Calculated properties

When a neutral vacancy on the nitrogen sublattice (next to 3 Al and 1 In) in InAl₄N₅ (No. 44) (simulation box of 50 atoms) is calculated with DFT-HSE06, the average outward movement of the atoms coordinating the defect site is -0.010 angstrom and the maximum host-atom displacement Δr_max is 0.228 angstrom.

We ran DFT-r2SCAN on a neutral vacancy on the ruthenium sublattice in ScZrRuAg (No. 99) (simulation box of 32 atoms) and found that its average outward movement of the atoms coordinating the defect site is -0.035 angstrom and its maximum host-atom displacement Δr_max is 0.082 angstrom.

When a neutral vacancy on the zirconium sublattice in ZrZnGa₂ (No. 123) (simulation box of 32 atoms) is calculated with DFT-r2SCAN, the average outward movement of the atoms coordinating the defect site is -0.113 angstrom and the maximum host-atom displacement Δr_max is 0.142 angstrom.

We ran DFT-r2SCAN on a neutral vacancy on the barium sublattice (site 2 of 2) in Ba₃YHf₂O₉ (No. 164) (simulation box of 30 atoms) and found that its average outward movement of the atoms coordinating the defect site is 0.065 angstrom and its maximum host-atom displacement Δr_max is 0.138 angstrom.

We ran DFT-r2SCAN on a neutral Cs vacancy in Cs2TlCl5 (I4mm) (32-atom cell) and found that its average outward movement of the atoms coordinating the defect site is 0.121 angstrom and its maximum host-atom displacement Δr_max is 0.151 angstrom.

We ran DFT-r2SCAN on a neutral Ti-on-Al antisite in HfTi5AlC3 (R3m) (40-atom cell) and found that its average outward movement of the atoms coordinating the defect site is 0.009 angstrom and its maximum host-atom displacement Δr_max is 0.039 angstrom.

We ran r2SCAN+D3(BJ) on neutral tellurium on the selenium site (site 2 of 3) in Hf₄S₃Se₃Te₂ (No. 1) (simulation box of 24 atoms) and found that its average outward movement of the atoms coordinating the defect site is 0.042 angstrom and its maximum host-atom displacement Δr_max is 0.056 angstrom.

When a neutral vacancy on the yttrium sublattice (next to 8 Mg and 6 Y) in Mg₂Y₃Sc (No. 123) (simulation box of 54 atoms) is calculated with DFT-r2SCAN (remark: doubtful: the result may have an error that comes from the set-up or the analysis), the average outward movement of the atoms coordinating the defect site is -0.056 angstrom.

We ran DFT-r2SCAN on a neutral Fe-on-Ni antisite (site 2 of 3) in FeNi5B6 (Amm2) (36-atom cell) and found that its average outward movement of the atoms coordinating the defect site is -0.011 angstrom and its maximum host-atom displacement Δr_max is 0.025 angstrom.

We ran DFT-r2SCAN on a neutral Ge vacancy in Na2CdGeO4 (I-4) (40-atom cell) and found that its average outward movement of the atoms coordinating the defect site is -0.295 angstrom and its maximum host-atom displacement Δr_max is 0.852 angstrom.

When a neutral vacancy on the manganese sublattice (4-fold site) in Cr₃Mn₃O₈ (No. 12) (simulation box of 28 atoms) is calculated with DFT-r2SCAN (remark: not the ground state), the average outward movement of the atoms coordinating the defect site is 0.089 angstrom and the maximum host-atom displacement Δr_max is 0.292 angstrom.

We ran DFT-r2SCAN on neutral aluminum on the arsenic site (site 1 of 2) in In₂Al₃As₄Sb (No. 119) (simulation box of 30 atoms) and found that its average outward movement of the atoms coordinating the defect site is 0.042 angstrom and its maximum host-atom displacement Δr_max is 0.143 angstrom.

We ran DFT-r2SCAN on a neutral vacancy on the magnesium sublattice (site 2 of 2) in Mg₃Au₁₂In (No. 123) (simulation box of 32 atoms) and found that its average outward movement of the atoms coordinating the defect site is -0.039 angstrom and its maximum host-atom displacement Δr_max is 0.097 angstrom.

We ran DFT-r2SCAN on a neutral Ta-on-Hf antisite (site 3 of 3) in Hf3Zr2TaN6 (P3m1) (48-atom cell) and found that its average outward movement of the atoms coordinating the defect site is -0.027 angstrom and its maximum host-atom displacement Δr_max is 0.041 angstrom.

We ran DFT-r2SCAN on a neutral vacancy on the gallium sublattice (site 2 of 2) in Ga₂B₃N₅ (No. 8) (simulation box of 30 atoms) and found that its average outward movement of the atoms coordinating the defect site is 0.046 angstrom and its maximum host-atom displacement Δr_max is 0.168 angstrom.

When a neutral Al-on-Ag antisite (next to 2 Ag, 5 Al and 5 Co) in Co3Ag2Al3 (C2) (32-atom cell) is calculated with DFT-r2SCAN, the average outward movement of the atoms coordinating the defect site is -0.050 angstrom and the maximum host-atom displacement Δr_max is 0.142 angstrom.